DFT results

formula & space group & theory & mass density [g/cm3] & mean distance to the closest neighbouring atom [angstrom] & lattice constant a [angstrom] & b [angstrom] & c [angstrom] & lattice parameter β (conventional cell) [°] \\
\hline
AlIn$_4$N$_2$As$_3$ & #5 & PBEsol & 5.898 & 2.215 & 11.85 & 5.615 & 8.585 & 133.2 \\